compound, symmetry, system, functional, remark, result
reaction of [Hf(OH)6]²⁻ with C9H7NO in water to give [Hf(C9H6NO)(OH)5]²⁻ and H2O, -, "ligand, in any protonation state: 8-hydroxyquinolinate", LC-ωPBE-D3(BJ)/SMD//B3LYP-D4 with no outer waters, "not checked against measurements, and ωB97M-V/SMD's mean absolute error on binding constants is 9.3 log units", log10 of the equilibrium constant at 25 °C 1.2
OsAl, "Pm-3m, No. 221", "vacancy-mediated tungsten diffusion, initial configuration W on Os site plus V(Os), ground-state pair has W shifted to the Al site", r²SCAN, not checked against measurements; may not be converged with the cell's size; the host rearranges differently round the pair and the lone vacancy, solute-vacancy binding energy (positive if they attract) 1.04 eV